zincite (ZnO), Pd$_\text{Zn}$ center, charge +1, spin 3/2, about C3v symmetry, nucleus: Pd with 4 O at 2.03 to 2.06 Å, part of the defect and with the most spin; HSE06 hybrid DFT (remark: transition-metal guests' couplings missed their lab check; the orbital term is left out, and may be large); axial ¹⁰⁵Pd hyperfine coupling b (A∥ = a + 2b) 1.90 MHz